First-principles data

magnesium mercury cadmium sulfide (MgHgCd2S4) in I-42m, hole carriers / HSE06 + spin-orbit coupling / S (900 K, doping 1e+18 cm⁻³) 756 μV/K / S (900 K, doping 1e+19 cm⁻³) 558 μV/K / S (900 K, doping 1e+20 cm⁻³) 361 μV/K / S (900 K, doping 1e+21 cm⁻³) 175 μV/K
alpha-Nb2C in Pnma / r²SCAN / phonon cutoff frequency 671 cm-1 / phonon band centre 338 cm-1 / Debye temp. (from avg. phonon frequency) 648 K / largest frequency gap in the phonon band structure 260 cm-1 / zero-point energy 62.8 meV atom⁻¹ / c_v at 298 K 0.296 J/g·K [measured: Nb2C (phase not stated): Debye temperature = 411 K]
Sn2TeS6 in P-31m / r2SCAN + spin-orbit coupling (remark: The undoped crystal's own electrons and holes change the coefficient by 10 μV/K or more up to 10¹⁸ per cm³ at 900 K, and the second set's often at heavier doping and lower temperature too. Those values hang on the gap, and on giving electrons and holes the same relaxation time. r2SCAN usually makes a gap too narrow. HSE06 gives these bands a gap of 1.36 eV) / intrinsic Seebeck coefficient at 600 K -246 μV/K / intrinsic Seebeck coefficient at 900 K -184 μV/K
Ba2SrP2O8 in R-3m, hole carriers / HSE06 + spin-orbit coupling / S (300 K, doping 1e+18 cm⁻³) 675 μV/K / S (300 K, doping 1e+19 cm⁻³) 477 μV/K / S (300 K, doping 1e+20 cm⁻³) 285 μV/K / S (300 K, doping 1e+21 cm⁻³) 122 μV/K
FeAlO5P in P2_1/c / r2SCAN+U / lattice vibrational free energy at 50 K 91 meV atom⁻¹ / lattice vibrational free energy at 100 K 90 meV atom⁻¹ / lattice vibrational free energy at 200 K 83 meV atom⁻¹ / lattice vibrational free energy at 298 K 70 meV atom⁻¹ / lattice vibrational free energy at 600 K -2 meV atom⁻¹ / lattice vibrational free energy at 1000 K -148 meV atom⁻¹
iron silicide (FeSi) in Pm-3m, electron transport / r2SCAN + spin-orbit coupling (remark: The undoped crystal's own electrons and holes change the coefficient by 10 μV/K or more up to 10²¹ per cm³ at 300 K, up to 10²¹ at 600 K and up to 10²¹ at 900 K, and the second set's often at heavier doping and lower temperature too. Those values, of which some even have their sign reversed, hang on the overlap, and on giving electrons and holes the same relaxation time) / S (300 K, doping 1e+18 cm⁻³) 17 μV/K / S (300 K, doping 1e+19 cm⁻³) 17 μV/K / S (300 K, doping 1e+20 cm⁻³) 14 μV/K / S (300 K, doping 1e+21 cm⁻³) -18 μV/K
sodium titanium oxide (Na4Ti5O12) in C2/m, hole carriers / HSE06 + spin-orbit coupling / S (600 K, doping 1e+18 cm⁻³) 781 μV/K / S (600 K, doping 1e+19 cm⁻³) 583 μV/K / S (600 K, doping 1e+20 cm⁻³) 385 μV/K / S (600 K, doping 1e+21 cm⁻³) 192 μV/K
orthorhombic TaAgO3, hole carriers / r2SCAN + spin-orbit coupling / S (600 K, doping 1e+18 cm⁻³) 822 μV/K / S (600 K, doping 1e+19 cm⁻³) 624 μV/K / S (600 K, doping 1e+20 cm⁻³) 428 μV/K / S (600 K, doping 1e+21 cm⁻³) 243 μV/K
vacancy-ordered double perovskite PtCs2Cl6 in Fm-3m, electron transport / HSE06 + spin-orbit coupling / S (600 K, doping 1e+18 cm⁻³) -651 μV/K / S (600 K, doping 1e+19 cm⁻³) -453 μV/K / S (600 K, doping 1e+20 cm⁻³) -259 μV/K / S (600 K, doping 1e+21 cm⁻³) -91 μV/K
Ni3VO8As in C2/m / r2SCAN+U (remark: without LO-TO splitting) / ω_max(Γ) 875 cm-1
Ag2GeTe2Se in Cmc2_1, electron transport / HSE06 + spin-orbit coupling / S (900 K, doping 1e+18 cm⁻³) -242 μV/K / S (900 K, doping 1e+19 cm⁻³) -246 μV/K / S (900 K, doping 1e+20 cm⁻³) -156 μV/K / S (900 K, doping 1e+21 cm⁻³) -83 μV/K
Nb2Ru3Sn2 in R3m, at 600 K / r²SCAN / median heat-carrier MFP 23 nm / median group velocity of heat-carrying phonons 2.8 km s⁻¹ / κ-weighted median phonon relaxation time 6.8 ps
lead titanium oxide (Pb2TiO4) in Pnma, electron transport / r2SCAN + spin-orbit coupling / S (300 K, doping 1e+18 cm⁻³) -561 μV/K / S (300 K, doping 1e+19 cm⁻³) -364 μV/K / S (300 K, doping 1e+20 cm⁻³) -180 μV/K / S (300 K, doping 1e+21 cm⁻³) -54 μV/K
SnZnCu2SeS3 in P1, hole carriers / r2SCAN + spin-orbit coupling (remark: The undoped crystal's own electrons and holes change the coefficient by 10 μV/K or more up to 10¹⁹ per cm³ at 600 K and up to 10¹⁹ at 900 K, and the second set's often at heavier doping and lower temperature too. Those values, of which some even have their sign reversed, hang on the gap, and on giving electrons and holes the same relaxation time. r2SCAN usually makes a gap too narrow. HSE06 gives these bands a gap of 1.16 eV) / S (300 K, doping 1e+18 cm⁻³) 525 μV/K / S (300 K, doping 1e+19 cm⁻³) 334 μV/K / S (300 K, doping 1e+20 cm⁻³) 180 μV/K / S (300 K, doping 1e+21 cm⁻³) 72 μV/K
B2SO6 in Ibam, calculated at 600 K / r²SCAN / κ_L along a 4.6 W/m·K / lattice thermal conductivity κ_l in the b direction 4.0 W/m·K / lattice part of the thermal conductivity along c 5.3 W/m·K
barium palladium hafnium oxide (Ba2PdHfO6) in Fm-3m / r2SCAN + spin-orbit coupling (remark: The undoped crystal's own electrons and holes change the coefficient by 10 μV/K or more up to 10¹⁸ per cm³ at 900 K, and the second set's often at heavier doping and lower temperature too. Those values hang on the gap, and on giving electrons and holes the same relaxation time. r2SCAN usually makes a gap too narrow. HSE06 gives these bands a gap of 2.85 eV) / intrinsic Seebeck coefficient at 900 K -700 μV/K